DFT results

[PBE0-D3(BJ) on r2SCAN+rVV10 geometries] amorphous phase of InGaZnO4, reaction Ga-O + CH3OH → Ga-OCH3 + H-O of one molecule with one Ga-O bond, at one 1.91 Å bond picked for a low transition state, with the attacked Ga bonded to 5 O, and the leaving O to 2 Ga and 1 In at angles of 104° and 105° to the bond (remark: not checked against measurements; a learned potential made the glass; other bonds change too; the search is unsure in glasses with a metal): energy of the pre-reaction complex relative to the gas-phase molecule and the bare glass = 0.48 eV
[r2SCAN+rVV10] Si27C18O45H54 model of porous organosilicate glass (SiCOH) with two methyls for every three silicon atoms, reaction Si-CH3 + HBr → Si-Br + CH4 of one molecule with one Si-CH3 bond, at one 1.84 Å bond picked for a low transition state, with the attacked Si bonded to 3 O and 1 C, and the leaving C to 3 H and 1 Si at angles of 111°, 111° and 112° to the bond (remark: not checked against measurements; the glass is a bond-switching model): energy of the pre-reaction complex relative to the gas-phase molecule and the bare glass = -0.42 eV
[PBE0-D3(BJ) on r2SCAN+rVV10 geometries] amorphous phase of Ta2O5, reaction Ta-O + H2S → Ta-SH + H-O of one molecule with one Ta-O bond, at one 1.94 Å bond picked for a low product, with the attacked Ta bonded to 6 O, and the leaving O to 2 Ta at an angle of 133° to the bond (remark: not checked against measurements; a learned potential made the glass; other bonds change too; the search is unsure in glasses with a metal): energy of the pre-reaction complex relative to the gas-phase molecule and the bare glass = 0.12 eV
[r2SCAN on r2SCAN+rVV10 geometries] amorphous phase of As2Se3, reaction Se-Se + H2 → Se-H + H-Se of one molecule with one Se-Se bond, at one 2.36 Å bond picked as typical, with the attacked Se bonded to 1 Se and 1 As, and the leaving Se to 1 Se and 1 As at an angle of 97° to the bond (remark: not checked against measurements; a learned potential made the glass): energy of the pre-reaction complex relative to the gas-phase molecule and the bare glass = 0.63 eV